Computed values

Within LDA, a (111)-stacked superlattice of perovskite-structured SrTiO₃ and BaZrO₃ (alternating layers 1 and 1 cation planes thick, no external stress, P1 structure, pseudocubic setting with a ≤ b ≤ c) (remark: not checked against measurements; its symmetry isn't settled; omits the quantum motion that keeps real SrTiO3 non-polar) is found to have an average Ti polar off-centering along a of 0.000 Å, an average polar displacement of Ti along b of 0.002 Å, a site-averaged Ti polar displacement δc of 0.000 Å and a point-charge polarization with formal ionic charges of 0.3 μC cm⁻².
Within r2SCAN+rVV10, perovskite CaTiO3 with 1 Cd for Ca in 8 formula units (stress-free, space group Pm, pseudocubic axes a ≤ b ≤ c) (remark: not checked against measurements; the perovskite cell's tilts and polarity may come from its cation order; includes local shifts around the defects) is found to have an average Ti polar off-centering along a of 0.000 Å, an average polar displacement of Ti along b of 0.032 Å and a site-averaged Ti polar displacement δc of 0.053 Å.
anatase TiO2 with 1 Y for Ti and 1 V for Ti in 16 formula units (lowest arrangement found, stress-free, space group P1, the ideal anatase cell's axes a ≤ b) was studied in r2SCAN+rVV10 (remark: not checked against measurements; includes local shifts around the defects), where its average Ti polar off-centering along a equals 0.003 Å, its average polar displacement of Ti along b equals 0.014 Å and its site-averaged Ti polar displacement δc equals 0.033 Å.
a (001)-stacked superlattice of perovskite-structured SrTiO₃ and CaTiO₃ (1:3 layering, zero stress, Pmc21, pc axes labelled a ≤ b) was studied in r2SCAN+rVV10 (remark: not checked against measurements; omits the quantum motion that keeps real SrTiO3 non-polar), where its average Ti polar off-centering along a equals 0.004 Å, its average polar displacement of Ti along b equals 0.004 Å, its site-averaged Ti polar displacement δc equals 0.000 Å and its point-charge polarization with formal ionic charges equals 0.2 μC cm⁻².
perovskite-phase CaTiO₃ with 2 gadolinium substituted for calcium and 1 calcium vacancy for every 8 formula units (unstressed, most stable arrangement identified, Pm space group, pseudo-cubic notation with a ≤ b ≤ c) was studied in PBEsol (remark: not checked against measurements; the perovskite cell's tilts and polarity may come from its cation order; includes local shifts around the defects), where its average Ti polar off-centering along a equals 0.000 Å, its average polar displacement of Ti along b equals 0.039 Å and its site-averaged Ti polar displacement δc equals 0.095 Å.
Within LDA, (In, P) co-doped rutile TiO₂ with 1 In and 1 P on Ti sites in 16 formula units (lowest-energy config. found, stress = 0, SG Cm, ideal rutile axes, a ≤ b) (remark: not checked against measurements; undoped rutile TiO2 comes out much too soft; includes local shifts around the defects) is found to have an average Ti polar off-centering along a of 0.010 Å, an average polar displacement of Ti along b of 0.010 Å and a site-averaged Ti polar displacement δc of 0.015 Å.
Within PBEsol, (Sb, Li) co-doped rutile TiO₂ with 3 Sb and 1 Li on Ti sites in 16 formula units (most stable of the configurations tested, unstressed C2 structure, axes as in ideal rutile with a ≤ b) (remark: not checked against measurements; the rutile cell can't hold a distortion that may lower it; its symmetry isn't settled; undoped rutile TiO2 comes out much too soft; includes local shifts around the defects) is found to have an average Ti polar off-centering along a of 0.000 Å, an average polar displacement of Ti along b of 0.000 Å, a site-averaged Ti polar displacement δc of 0.002 Å and a point-charge polarization with formal ionic charges of 0.3 μC cm⁻².
Within r2SCAN+rVV10, anatase TiO₂ co-doped with 1 Bi substituting for Ti and 1 interstitial H per 16 formula units (zero-stress geometry in Pm, lowest-energy atomic arrangement found, directions of the perfect anatase cell, taking a ≤ b) (remark: not checked against measurements; includes local shifts around the defects) is found to have an average Ti polar off-centering along a of 0.001 Å, an average polar displacement of Ti along b of 0.000 Å, a site-averaged Ti polar displacement δc of 0.014 Å and a point-charge polarization with formal ionic charges of 3.1 μC cm⁻².
Within PBEsol, rutile TiO2 with 1 Er for Ti and 1 Ta for Ti in 16 formula units (lowest arrangement found, stress-free, space group Cm, the ideal rutile cell's axes a ≤ b) (remark: not checked against measurements; the rutile cell can't hold a distortion that may lower it; functionals disagree on how polar it is; undoped rutile TiO2 comes out much too soft; includes local shifts around the defects) is found to have an average Ti polar off-centering along a of 0.004 Å, an average polar displacement of Ti along b of 0.004 Å, a site-averaged Ti polar displacement δc of 0.072 Å and a point-charge polarization with formal ionic charges of 13.0 μC cm⁻².
V-doped anatase TiO₂ (4 V on Ti sites and 1 Ti vacancy per 16 formula units) (relaxed to zero stress, lowest-energy configuration sampled, SG C2, axes as in ideal anatase, a ≤ b) was studied in r2SCAN+rVV10 (remark: not checked against measurements; includes local shifts around the defects), where its average Ti polar off-centering along a equals 0.008 Å, its average polar displacement of Ti along b equals 0.008 Å and its site-averaged Ti polar displacement δc equals 0.000 Å.
perovskite (BaTiO₃)_8 containing 1 Ba-site Ca and 1 Ti-site Hf (1 SQS cell, unstressed, sp. gr. R3m, apc ≤ bpc ≤ cpc) was studied in LDA (remark: not checked against measurements; includes local shifts around the defects), where its average Ti polar off-centering along a equals 0.089 Å, its average polar displacement of Ti along b equals 0.089 Å and its site-averaged Ti polar displacement δc equals 0.089 Å.
Within LDA, anatase TiO2 with 1 In for Ti and 1 Sb for Ti in 16 formula units (lowest arrangement found, stress-free, space group Pm, the ideal anatase cell's axes a ≤ b) (remark: not checked against measurements; functionals disagree on whether it's polar; includes local shifts around the defects) is found to have an average Ti polar off-centering along a of 0.000 Å, an average polar displacement of Ti along b of 0.003 Å and a site-averaged Ti polar displacement δc of 0.002 Å.
Within LDA, perovskite (SrTiO₃)_8 containing 1 Sr-site Ca and 1 Ti-site Zr (single SQS, zero stress, space group P1, pseudocubic axes with a ≤ b ≤ c) (remark: not checked against measurements; the perovskite cell's tilts and polarity may come from its cation order; omits the quantum motion that keeps real SrTiO3 non-polar; includes local shifts around the defects) is found to have an average Ti polar off-centering along a of 0.049 Å, an average polar displacement of Ti along b of 0.032 Å and a site-averaged Ti polar displacement δc of 0.067 Å.
Within r2SCAN+rVV10, rutile TiO₂ with 1 Ti replaced by P and 1 O by N in a supercell of 16 formula units (lowest-energy config. found, stress = 0, SG Cm, ideal rutile axes, a ≤ b) (remark: not checked against measurements; the rutile cell is partly reconstructed; the rutile cell can't hold a distortion that may lower it; undoped rutile TiO2 comes out much too soft; includes local shifts around the defects) is found to have an average Ti polar off-centering along a of 0.008 Å, an average polar displacement of Ti along b of 0.040 Å and a site-averaged Ti polar displacement δc of 0.000 Å.